PET-MAD-S 1.6 (machine-learned potential) run on HfZrCN (P3m1), 1 + 1 superlattice finished: volume = 12.3 Å³ per atom
r2SCAN+D3(BJ) run on Bi2Te3, sheet, two layers, turned 180°, Te over Te finished: electron affinity = 4.22 eV